Simulation summary

CoFe3 (P4/mmm), +0.75% biaxial strain in the (001) plane by LDA => net magnetic moment μ 2.22 μB/atom; vs lab value: unstrained CoFe3 (phase not stated): saturation moment per atom 2.5 μB (approximate peak value of Fe-Co alloys near this composition)
TlBiTe2 (#166) by PET-OMat-S (machine-learned potential) => volume 36.6 A^3/atom
AlGaAs2 (Pmn21) by GFN1-xTB (tight binding) => energy difference ΔE with respect to the Cm ordered configuration 2.234 meV atom⁻¹
CoAg3 (#25) by PBEsol => E_form 0.33 eV/atom